Computed values

Compound, Symmetry, Case, Functional, Remark, Result
the aqueous equilibrium [TiO(H2O)5]²⁺ + C9H7NO ⇌ [TiO(C9H7NO)(H2O)4]²⁺ + H2O, -, "ligand, in any protonation state: 8-hydroxyquinolinate", ωB97M-V/SMD//B3LYP-D4 with no outer waters, "not checked against measurements, and ωB97M-V/SMD's mean absolute error on binding constants is 9.3 log units", decimal logarithm of the equilibrium constant K at 25 °C 3.1; standard Gibbs free energy of reaction at 25 °C -17.7 kJ/mol
complex of one oxygen vacancy and 2 hydrogen atoms near the a-Al2O3/a-SiO2 interface, -, "in the amorphous Al2O3, 2.6 Å away from interface 1", TASK, one site in one model; the passivant doesn't stay bonded at the defect; includes a wider rearrangement of the stack; an unsure charge correction; the same calculation in HSE06 missed its lab check, (+4/+2) charge transition level above the a-Al2O3 VBM 0.75 eV
SiGe (F-43m) with Mn on 6.25% of the Si sites (1.5×10²¹ cm⁻³), -, "ordered alloy, periodic array of neutral dopants, at the undoped r2SCAN lattice, no spin-orbit coupling", HSE06 on r²SCAN geometries, not checked against measurements; its carriers are neither clearly free nor bound, doping-induced conduction band edge shift (aligned at the host cores) 0.108 eV; spectral weight PKm(k) of the conduction band edge state 89 %; CBM weight on Mn 7.8 %
"SiO2(101) (α-cristobalite, 4.9 OCH3 nm⁻²)", -, "reacted AlMe2Cl (split into CH3AlCl (on O) and C2H6 (with CH3 from the slab, with no bond to the surface)), 0.61 nm⁻² coverage", r²SCAN on r²SCAN+rVV10 geometries, other products may be lower, vacuum-level shift upon adsorption (vs. the adsorbate-free surface) 0.50 eV
otherwise H-covered Si(001)-2×1, -, "reaction Ga(CH3)2* + H* → GaCH3* + CH4(g) (elimination from an adsorbed fragment; the group's CH3 leaves with the other site's H, and its Ga atom bonds to that site) at the two atoms of one dimer (Si-Ga(CH3)2 and Si-H), 2.36 nm² cell", HSE06-D3(BJ)//r²SCAN+rVV10, not checked against measurements, "reaction energy to the separated products 0.98 eV; energy change to the adsorbed products, before desorption 0.80 eV; energy required to desorb the gaseous product 0.18 eV"
molybdenum monophosphide (MoP), "P-6m2, No. 187", migration of the Ir interstitial, optB86b-vdW on r²SCAN geometries, not checked against measurements, "Em (3D) 1.88 eV; transition-state solution energy of Ir, highest saddle, vs. elemental bulk Ir 7.39 eV"
moly disilicide (MoSi2), "I4/mmm, No. 139", "migration of the P interstitial, kick-out path (P onto the Si site, Si ejected), highest saddle in the [001] direction, P bonded to 2 Si and 4 Mo, with off-lattice host Si", r2SCAN meta-GGA, "rough, from a coarse k-mesh", V_rel 24.1 Å3
zircon-type ZrSiO4, -, "Y_Zr, charge 0, spin 1/2, about C1 symmetry, nucleus: Si with 4 O at 1.60 to 1.66 Å, 1.66 Å from the atom with the most spin", PBEsol on HSE06 geometries, the defect's images may have set the spin's place; the isotropic part lacks core polarization, A_iso(²⁹Si) 16.8 MHz; anisotropic ²⁹Si hyperfine constant b (A∥ = a + 2b) -0.60 MHz
3C-SiC, F-43m, "Mo on Si's site, net spin 0 μB at charge +2 and 1 μB at charge +1", HISS, such values missed their lab check, "Franck–Condon relaxation energy in charge state +2 after a vertical transition from charge state +1 0.37 eV; Huang-Rhys parameter for charge state +2, from the relaxed geometry of charge state +1 4.2; ħΩ (charge +2, +2/+1 configuration coordinate) 82 meV; Franck–Condon relaxation energy in charge state +1 after a vertical transition from charge state +2 0.38 eV; Huang-Rhys parameter for charge state +1, from the relaxed geometry of charge state +2 4.3; ħΩ (charge +1, +2/+1 configuration coordinate) 81 meV"
clean InN(0001)-(2×2) surface with In adatoms, -, "reaction B(C2H5)3(g) → B(C2H5)2* + C2H5* (dissociative adsorption; B(C2H5)2 goes to the In adatom and C2H5 to the In rest atom) at an adatom and the nearest rest atom (bare In and bare In), surface supercell of 1.30 nm²", r²SCAN+rVV10, not checked against measurements; its electronic state is in doubt; the path was followed in a higher electronic state; the surface has already gained unpaired spins, reactant adsorption energy (negative if bound) -0.76 eV
the aqueous oxidation of the Si-Si bond of Si(SiH3)2F-SiH3 (a cluster model of silicon) by H2SO5, -, "3 further explicit waters, etchant at 1 mol/L, its parts already together, multistep oxidation", ωB97M-V/SMD//B3LYP-D4, this method missed its lab check, "ΔE_elec of the reactant complex vs. separated reactants -30.3 kJ/mol; electronic energy of the intermediate (IM, adduct) relative to the separated-reactant asymptote 22.7 kJ/mol; electronic energy of the second transition state relative to the separated reactants, Si-O forms, Si-Si breaks, O-O breaks and H transfer 46.6 kJ/mol; Eel(product complex) − Eel(separated reactants) -564.5 kJ/mol"
ordered Hf0.5Zr0.5O2, "Pc, No. 7", "W_Hf–N_O complex, polar orthorhombic phase, Hf and Zr in alternate (001) planes, charge -1, spin 1, on the O site with 2 Hf and 2 Zr at a mean 2.19 Å, about C1 symmetry, nucleus: N with 1 W at 2.05 Å, 2 Zr at 2.09 to 2.18 Å and 1 Hf at 2.19 Å, part of the defect, 2.05 Å from the atom with the most spin", HSE06 hybrid DFT, -, ¹⁴N HFC principal value Aii (lowest in magnitude) 0.23 MHz; intermediate-magnitude principal value of the ¹⁴N hyperfine tensor -1.58 MHz; largest-magnitude principal value of the ¹⁴N hyperfine tensor -3.87 MHz; core polarisation term of the ¹⁴N isotropic HFCC -0.90 MHz